First-principles data

[r2SCAN] SrY2ZnO5 (Pnma, #62): cell volume per atom = 13.4 Å3/atom
[r2SCAN+rVV10] HfFe3Ag2As4 (P21/m): density = 8.31 g/cm^3, energy above the lowest-energy combination of other phases = 137 meV/atom, E_coh = 4.19 eV per atom, DOS at the Fermi level = 0.46 per eV per atom